DFT results

The reaction O-H* + Ru(EtCp)(NC4H4) → O-Ru(EtCp)* + pyrrole (Ru(EtCp)(NC4H4) = (ethylcyclopentadienyl)(pyrrolyl)ruthenium) at a full inhibitor layer of acetic acid (bound by AcOH + OH* → C2H3O2* + H2O; 3.4 per nm²) on a-SiO2 with an OH site density of 4.1 sites/nm² (supercell area of 1.45 nm²) was studied in ωB97M-V//r²SCAN+rVV10 (remark: not checked against measurements; one patch of a glass that a learned potential made; the slab has a lower form), where its reaction energy with the products still adsorbed, referenced to the separated reactants equals 0.53 eV.